SiP2OF2 (P-1) by r2SCAN+rVV10 => density 2.51 g/cm³, energy above competing phases 28 meV/atom, cohesive energy 4.92 eV/atom